Simulation summary

formula & system & method & remark & C_Q (e²qQ/h) of ¹⁷O [MHz] & quadrupolar asymmetry \\
\hline
amorphous In-Ga-Zn oxide (In:Ga:Zn = 1:4:1) & O atom (bonded to 3 Ga at 1.89 to 1.93 Å), defect-free, quenched sample 1 & DFT-r2SCAN & such values missed their lab check; a learned potential made the glass & 6.56 & 0.11 \\